{"formula": "CdSbSe₂I", "sg": "#160", "xc": "r2SCAN", "high-frequency dielectric constant ε∞": 10.69, "wavenumber of the lowest optical phonon at the Γ point [cm^-1]": 41, "highest phonon frequency at Γ with the non-analytical term correction [cm^-1]": 196, "mean infrared-active phonon frequency [cm^-1]": 59}
{"formula": "TlLaS2", "sg": "R-3m", "xc": "r2SCAN", "high-frequency dielectric constant ε∞": 6.37}
{"formula": "Sr6MgH12Br2", "sg": "P-3", "xc": "r2SCAN", "high-frequency dielectric constant ε∞": 3.87, "wavenumber of the lowest optical phonon at the Γ point [cm^-1]": 66, "highest phonon frequency at Γ with the non-analytical term correction [cm^-1]": 1116, "mean infrared-active phonon frequency [cm^-1]": 174}
{"formula": "CsBi₂ClF₆", "sg": "#12", "xc": "r2SCAN", "high-frequency dielectric constant ε∞": 3.15}
{"formula": "Rb2Pd(CN)4", "sg": "P-1", "xc": "HSE06", "high-frequency dielectric constant ε∞": 2.09, "wavenumber of the lowest optical phonon at the Γ point [cm^-1]": 40, "highest phonon frequency at Γ with the non-analytical term correction [cm^-1]": 2260}
{"formula": "α-NaNH₂", "sg": "#70", "xc": "r2SCAN", "high-frequency dielectric constant ε∞": 2.41, "frequency of the lowest-lying optical mode [cm^-1]": 16, "highest phonon frequency at Γ with the non-analytical term correction [cm^-1]": 3457, "vibrational frequency of sodium moving in phase with its own copies [cm^-1]": 202}
{"formula": "genthelvite (Zn₄Be₃Si₃O₁₂S)", "xc": "r2SCAN", "high-frequency dielectric constant ε∞": 3.07, "wavenumber of the lowest optical phonon at the Γ point [cm^-1]": 100, "highest phonon frequency at Γ with the non-analytical term correction [cm^-1]": 1034}
{"formula": "SrO", "sg": "#187", "xc": "r2SCAN", "high-frequency dielectric constant ε∞": 3.63, "wavenumber of the lowest optical phonon at the Γ point [cm^-1]": 212, "highest phonon frequency at Γ with the non-analytical term correction [cm^-1]": 489, "mean infrared-active phonon frequency [cm^-1]": 230, "lab value": "SrO (rock-salt, Fm-3m): electronic permittivity 3.2"}
{"formula": "KAgBr₂", "sg": "#166", "xc": "r2SCAN", "high-frequency dielectric constant ε∞": 3.39, "frequency of the lowest-lying optical mode [cm^-1]": 61, "highest phonon frequency at Γ with the non-analytical term correction [cm^-1]": 172, "vibrational frequency of silver moving in phase with its own copies [cm^-1]": 60}
{"formula": "LaSbSiO₆", "sg": "#149", "xc": "r2SCAN", "high-frequency dielectric constant ε∞": 3.58, "wavenumber of the lowest optical phonon at the Γ point [cm^-1]": 122, "highest phonon frequency at Γ with the non-analytical term correction [cm^-1]": 803, "mean infrared-active phonon frequency [cm^-1]": 165}
{"formula": "cubic pyrochlore Sc₂Ge₂O₇", "xc": "r2SCAN", "high-frequency dielectric constant ε∞": 4.40, "wavenumber of the lowest optical phonon at the Γ point [cm^-1]": -22, "highest phonon frequency at Γ with the non-analytical term correction [cm^-1]": 841}
{"formula": "HfOF2", "sg": "P3121", "xc": "r2SCAN", "high-frequency dielectric constant ε∞": 2.57, "wavenumber of the lowest optical phonon at the Γ point [cm^-1]": 77, "highest phonon frequency at Γ with the non-analytical term correction [cm^-1]": 957}
{"formula": "Cs2LiBiF6", "sg": "Fm-3m", "xc": "HSE06", "high-frequency dielectric constant ε∞": 2.44, "frequency of the lowest-lying optical mode [cm^-1]": -137, "frequency of the highest phonon mode [cm^-1]": 432}
{"formula": "K2O2", "sg": "P-62m", "xc": "r2SCAN", "high-frequency dielectric constant ε∞": 2.46, "wavenumber of the lowest optical phonon at the Γ point [cm^-1]": 109, "highest phonon frequency at Γ with the non-analytical term correction [cm^-1]": 854, "mean infrared-active phonon frequency [cm^-1]": 172}
{"formula": "TbB₃O₆", "sg": "#15", "xc": "r2SCAN", "high-frequency dielectric constant ε∞": 3.16}
{"formula": "CsLa(SO4)2", "sg": "P21/c", "xc": "r2SCAN", "high-frequency dielectric constant ε∞": 2.65, "wavenumber of the lowest optical phonon at the Γ point [cm^-1]": 39, "highest phonon frequency at Γ with the non-analytical term correction [cm^-1]": 1204}
{"formula": "Na3LuF6", "sg": "Ia-3", "xc": "r2SCAN", "high-frequency dielectric constant ε∞": 1.88, "wavenumber of the lowest optical phonon at the Γ point [cm^-1]": 59, "highest phonon frequency at Γ with the non-analytical term correction [cm^-1]": 484}
{"formula": "YIO₄", "sg": "#13", "xc": "HSE06", "high-frequency dielectric constant ε∞": 4.91, "wavenumber of the lowest optical phonon at the Γ point [cm^-1]": -249, "highest phonon frequency at Γ with the non-analytical term correction [cm^-1]": 768}
{"formula": "NaLiSO₄", "sg": "#19", "xc": "r2SCAN", "high-frequency dielectric constant ε∞": 2.21, "frequency of the lowest-lying optical mode [cm^-1]": 61, "highest phonon frequency at Γ with the non-analytical term correction [cm^-1]": 1237, "Pekar factor 1/ε∞ − 1/ε_0": 0.271}
{"formula": "BaLa₂ZnO₅", "sg": "#140", "xc": "PBEsol", "high-frequency dielectric constant ε∞": 4.91, "wavenumber of the lowest optical phonon at the Γ point [cm^-1]": 65, "highest phonon frequency at Γ with the non-analytical term correction [cm^-1]": 622, "mean infrared-active phonon frequency [cm^-1]": 143}
{"formula": "LiBaF3", "sg": "Pm-3m", "xc": "HSE06", "high-frequency dielectric constant ε∞": 2.43, "wavenumber of the lowest optical phonon at the Γ point [cm^-1]": 121, "highest phonon frequency at Γ with the non-analytical term correction [cm^-1]": 491}
{"formula": "BaCaLu₂F₁₀", "sg": "#139", "xc": "r2SCAN", "high-frequency dielectric constant ε∞": 2.45, "frequency of the lowest-lying optical mode [cm^-1]": 49, "frequency of the highest phonon mode [cm^-1]": 527}
{"formula": "AlO(CNO)", "sg": "#59", "xc": "r2SCAN", "high-frequency dielectric constant ε∞": 2.80}
{"formula": "CsTlBi₂S₄", "sg": "#10", "xc": "r2SCAN", "high-frequency dielectric constant ε∞": 9.42}
{"formula": "NaAsTe₂", "sg": "#166", "xc": "r2SCAN", "high-frequency dielectric constant ε∞": 16.73, "wavenumber of the lowest optical phonon at the Γ point [cm^-1]": 61, "highest phonon frequency at Γ with the non-analytical term correction [cm^-1]": 193}
{"formula": "Ca3Cu2Zn2P4", "sg": "P-3m1", "xc": "r2SCAN", "high-frequency dielectric constant ε∞": 10.59, "wavenumber of the lowest optical phonon at the Γ point [cm^-1]": 63, "highest phonon frequency at Γ with the non-analytical term correction [cm^-1]": 333, "mean infrared-active phonon frequency [cm^-1]": 216}
{"formula": "KTaOF₄", "sg": "#71", "xc": "r2SCAN", "high-frequency dielectric constant ε∞": 2.26, "frequency of the lowest-lying optical mode [cm^-1]": -83, "highest phonon frequency at Γ with the non-analytical term correction [cm^-1]": 827, "highest principal index of refraction": 1.69, "largest principal component of the Born dynamical charge on tantalum [e]": 9.62}
{"formula": "α-ZnSO₄", "xc": "r2SCAN", "high-frequency dielectric constant ε∞": 2.86, "wavenumber of the lowest optical phonon at the Γ point [cm^-1]": -44, "highest phonon frequency at Γ with the non-analytical term correction [cm^-1]": 1249}
{"formula": "NaBiSn2Te4", "sg": "C2/m", "xc": "r2SCAN", "high-frequency dielectric constant ε∞": 26.87}
{"formula": "SrTiSiO₅", "sg": "#15", "xc": "r2SCAN", "high-frequency dielectric constant ε∞": 4.13, "wavenumber of the lowest optical phonon at the Γ point [cm^-1]": 20, "highest phonon frequency at Γ with the non-analytical term correction [cm^-1]": 986, "lowest polar phonon frequency [cm^-1]": 83, "static birefringence": 9.54}
{"formula": "Cs₄Mo₃Re₂O₁₈", "sg": "#15", "xc": "r2SCAN", "high-frequency dielectric constant ε∞": 2.73, "wavenumber of the lowest optical phonon at the Γ point [cm^-1]": 20, "highest phonon frequency at Γ with the non-analytical term correction [cm^-1]": 1000}
{"formula": "NaAlSiO₄", "sg": "#82", "xc": "PBEsol", "high-frequency dielectric constant ε∞": 2.44, "wavenumber of the lowest optical phonon at the Γ point [cm^-1]": 120, "highest phonon frequency at Γ with the non-analytical term correction [cm^-1]": 1058, "Pekar factor 1/ε∞ − 1/ε_0": 0.240}